- Li2BrI in P4/mmm: HSE06 hybrid DFT volume 23.8 Å³ per atom
- HgCd4Se2Te3 in R3m: SOGGA (remark: doubtful: it includes the strain energy of another functional's geometry) formation energy -0.33 eV per atom
- triclinic C4H4TlI3N2 in P-1, no. 2: optPBE-vdW (remark: doubtful) hole mass (harmonic mean over directions) 3.189 m_e
- monoclinic Ge3 Se3 Sn1 Te1 in Pm, no. 6, (001) in-plane biaxial strain of +2.4%: r2SCAN+rVV10 volume 26.8 Å³ per atom
- As2 Se3, 2D slab: r2SCAN meta-GGA lattice constant a 3.731 Å, lattice constant b 9.716 Å, mean distance to the nearest neighbour 2.467 Å, height between the outermost atoms 5.936 Å, shortest distance from Se to its first shell of neighbours 2.404 Å, longest distance from Se to its first shell of neighbours 2.895 Å
- Cu3SbTe4 in Pmm2, Amm2 order: PET-OMat-S (machine-learned potential) formation energy -0.03 eV per atom
- CuAu-I ordered InGaAs2: SevenNet-l3i5 (machine-learned potential) shear modulus (Hill average) 25.76 GPa, Young's modulus (Hill average) 66.49 GPa, elastic constant C11 88.84 GPa, elastic constant C12 28.91 GPa, elastic constant C13 39.92 GPa, elastic constant C33 81.14 GPa
- Pd3Se in Cmcm: HSE06 hybrid DFT calculated band gap 0.00 eV
- fcc NpH2, (001) in-plane biaxial strain of +0.8%: MACE-MPA-0 (machine-learned potential) (remark: not the ground state) volume 12.2 Å³ per atom
- rhombohedral Ca1 Cu3 Ge3 O12 Si1 in R-3, no. 148: GGA-PBEsol largest spin moment on one atom 0.615 μB
- monoclinic Ge7 Pb2 Sn3 in Cm, no. 8: r2SCAN meta-GGA density 6.161 g/cm³, mean distance to the nearest neighbour 2.570 Å, lattice constant a 16.12 Å, lattice constant b 4.311 Å, lattice constant c 10.33 Å, β of the conventional cell 106.1 °
- tetragonal B1 N1 Pb1 Pd1 in P4/nmm, no. 129: HSE06 hybrid DFT calculated band gap 0.00 eV
- triclinic F1 In1 O3 Se1 in P-1, no. 2: SevenNet-0 (machine-learned potential) formation energy -1.43 eV per atom
- tetragonal Al2 Hg1 O4 in P-42m, no. 111: PBEsol+D3 (remark: doubtful: it includes the strain energy of another functional's geometry) formation energy -2.14 eV per atom
- triclinic B4 Mo3 V1 in P-1, no. 2: r2SCAN meta-GGA density of states within about 0.4 eV of the Fermi level 0.480 states/eV per atom, energy relative to the Pm order 5.863 meV/atom
- monoclinic S2 Si1 in P21/c, no. 14, using the GeS2 cell parameters: rVV10 calculated band gap 2.55 eV
- Au4Ag4Cd in I4/mmm: r2SCAN+SOC calculated band gap 0.00 eV
- NiAs-type NbS in P63/mmc, -1.5% uniaxial strain along [11-20]: DFT-LDA density of states within about 0.2 eV of the Fermi level 0.682 states/eV per atom, mean Fermi velocity 5.080 10⁵ m/s
- SrCa2Cr3Ni3P6 in F222: GGA-PBEsol volume 15.6 Å³ per atom
- monoclinic C20H8O2 in P21/c, no. 14: RS-DDH calculated smallest direct gap 3.302 eV
- CrCo2PdN in P4/mmm, +2.4% uniaxial strain along [001]: r2SCAN meta-GGA net magnetic moment 1.33 μB per atom
- monoclinic Ca5 Mg1 S1 Te5 in Cm, no. 8, (100) in-plane biaxial strain of -0.75%: HSE06 hybrid DFT volume 29.7 Å³ per atom
- monoclinic H14 O5 Si6 in C2, no. 5, 3 GPa: HLE16 mean electron effective mass 1.28 electron masses
- Ti4NbMo3Fe4 in P2/m, at 8 GPa: r2SCAN meta-GGA density of states within about 0.4 eV of the Fermi level 0.929 states/eV per atom